Computed values

formula & case & method & remark & intensity-weighted average harmonic wavenumber [cm⁻¹] \\
\hline
α-cristobalite SiO2(101) slab bearing 4.9 single silanols (≡Si-OH) per square nanometer of surface & band of the rock of CH3 bonded to N (the highest in wavenumber of 3 such; 3 modes per cell) at the reacting site before the step O-Mo(NMe2)3* → O-MoH(NMe2)2* + MeN=CH2 (earlier: Mo(NMe2)4 binds at O-H and loses NMe2 as HNMe2), 1.6 nm² cell & PBEsol & such values missed their lab check in r2SCAN+rVV10 & 1206 \\